First-principles data

Compound	Space group	System	Functional	Calculated E_gap [eV]
rhombohedral Sr2SnI6	R-3m, No. 166	-	HSE06+D3	2.4
triclinic C30H15IN9	P1, No. 1	at 2 GPa	LDA	0.0